Calculated properties

PBEsol gives ordered GaP0.2As0.8 (space group R3m) a transverse speed of sound in a polycrystal of 2.973 km/s and an elastic Debye temperature of 349.6 K.
GFN1-xTB (tight binding) predicts that Al6SbP2As3 (space group P31m) has a transverse speed of sound in a polycrystal of 2.877 km/s and an elastic Debye temperature of 342.4 K.
SevenNet-l3i5 (machine-learned potential) gives the zinc cadmium rhodium oxide ZnCdRh4O8 (space group F-43m) a transverse speed of sound in a polycrystal of 2.047 km/s and an elastic Debye temperature of 300.3 K.
MACE-MPA-0 (machine-learned potential) gives Mg8S6TeSe (space group Pm) a transverse speed of sound in a polycrystal of 2.587 km/s and an elastic Debye temperature of 295.9 K.
PET-MAD-S 1.6 (machine-learned potential) gives GaMg2AgSe2S2 (space group Pmn21) a transverse speed of sound in a polycrystal of 2.175 km/s and an elastic Debye temperature of 252.9 K.
SevenNet-0 (machine-learned potential) predicts that ordered Sn0.75Ge0.25F2 (space group C2) has a transverse speed of sound in a polycrystal of 1.129 km/s and an elastic Debye temperature of 138.9 K.
Stillinger-Weber (force field) predicts that Zn6Te2SSe3 (space group C2) has a transverse speed of sound in a polycrystal of 2.511 km/s and an elastic Debye temperature of 289.0 K.
PET-OMat-S (machine-learned potential) gives Cs3RbAu7Sn2 intermetallic (space group R3m) a transverse speed of sound in a polycrystal of 1.162 km/s and an elastic Debye temperature of 121.5 K.
r2SCAN gives ordered Sn0.125Si0.375Ge0.5 (space group P-43m) a transverse speed of sound in a polycrystal of 3.486 km/s and an elastic Debye temperature of 403.5 K.
MACE-MPA-0 (machine-learned potential) predicts that Cs2NaLiSiO4 (space group P1) has a transverse speed of sound in a polycrystal of 1.824 km/s and an elastic Debye temperature of 232.0 K.
PBEsol gives SnCs2Br5Cl (space group I4mm) a transverse speed of sound in a polycrystal of 1.189 km/s and an elastic Debye temperature of 120.9 K.
PBE predicts that the yttrium nickel platinum antimonide Y4NiPt3Sb4 (space group P-43m) has a transverse speed of sound in a polycrystal of 2.369 km/s and an elastic Debye temperature of 274.3 K.
PET-MAD-S 1.6 (machine-learned potential) predicts that ordered K2Se2.5S0.5 (space group Cm) has a transverse speed of sound in a polycrystal of 1.703 km/s and an elastic Debye temperature of 179.9 K.
PET-OMat-S+D3(BJ) (machine-learned potential) gives ZnMg5Hg2S4Se4 (space group P1) a transverse speed of sound in a polycrystal of 1.941 km/s and an elastic Debye temperature of 224.3 K.
PET-OMAD-S (machine-learned potential) predicts that the indium gallium aluminum nitride InGaAl2N4 (space group Pm) has a transverse speed of sound in a polycrystal of 4.202 km/s and an elastic Debye temperature of 611.1 K.
PET-OMat-S (machine-learned potential) predicts that AlGaIn2SeS5 (space group P1) has a transverse speed of sound in a polycrystal of 2.380 km/s and an elastic Debye temperature of 288.4 K.
SevenNet-0+D3(BJ) (machine-learned potential) gives Ba3Sr3PbSnO2 (space group P-4m2) a transverse speed of sound in a polycrystal of 1.826 km/s and an elastic Debye temperature of 195.1 K.
PBEsol gives ZnMgGa2Al2O8 (space group Imm2) a transverse speed of sound in a polycrystal of 4.267 km/s and an elastic Debye temperature of 659.5 K.
MACE-MPA-0 (machine-learned potential) predicts that CoIr2Al3 intermetallic (space group P-3m1) has a transverse speed of sound in a polycrystal of 3.065 km/s and an elastic Debye temperature of 431.9 K.
PET-OMat-S (machine-learned potential) predicts that Li4AsP3Se8 (space group Cm) has a transverse speed of sound in a polycrystal of 1.859 km/s and an elastic Debye temperature of 218.6 K.
MACE-MPA-0 (machine-learned potential) gives Zn2SiGeN4 (space group Pc) a transverse speed of sound in a polycrystal of 4.362 km/s and an elastic Debye temperature of 644.8 K.
PET-MAD-S 1.6 (machine-learned potential) gives Al2InSc3Y2N8 (space group Pm) a transverse speed of sound in a polycrystal of 4.666 km/s and an elastic Debye temperature of 682.3 K.
Stillinger-Weber (force field) gives the zinc mercury cadmium telluride Zn3HgCd4Te8 (space group C2) a transverse speed of sound in a polycrystal of 1.787 km/s and an elastic Debye temperature of 188.1 K.
r2SCAN+D4 predicts that Hg2MgCdSTe3 (space group Pm) has a transverse speed of sound in a polycrystal of 1.486 km/s and an elastic Debye temperature of 157.0 K.
PET-MAD-S 1.6+D3(BJ) (machine-learned potential) predicts that TiHf2Si3C6 (space group Cm) has a transverse speed of sound in a polycrystal of 3.432 km/s and an elastic Debye temperature of 494.1 K.
PET-OMat-S (machine-learned potential) predicts that ordered LaIn4.5Ga1.5 (space group Cm) has a transverse speed of sound in a polycrystal of 1.771 km/s and an elastic Debye temperature of 198.3 K.
PET-OMAD-S (machine-learned potential) predicts that Ge3Sn2SiN8 (space group R-3m) has a transverse speed of sound in a polycrystal of 4.586 km/s and an elastic Debye temperature of 686.5 K.
PBEsol gives the cesium potassium bismuth oxide CsKBi2O6 (space group Fm-3m) a transverse speed of sound in a polycrystal of 3.084 km/s and an elastic Debye temperature of 405.9 K.
PET-OMAD-S (machine-learned potential) predicts that Mg6SiSnGe (space group Imm2) has a transverse speed of sound in a polycrystal of 3.264 km/s and an elastic Debye temperature of 380.5 K.
PET-OMAD-S (machine-learned potential) gives La3YAl8 (space group P-4m2) a transverse speed of sound in a polycrystal of 2.803 km/s and an elastic Debye temperature of 335.8 K.
PET-OMat-S (machine-learned potential) predicts that Mg2SiGeP4 (space group I-4) has a transverse speed of sound in a polycrystal of 3.549 km/s and an elastic Debye temperature of 421.3 K.
SevenNet-l3i5 (machine-learned potential) predicts that LuYSiGeO7 (space group P1) has a transverse speed of sound in a polycrystal of 3.192 km/s and an elastic Debye temperature of 446.3 K.